Formula & Symmetry & Case & Functional & Largest host-atom relaxation distance [Å] \\
\hline
NaBa3Ru2O9 & P-3m1 & neutral Na interstitial, 30-atom cell & r2SCAN & 0.640 \\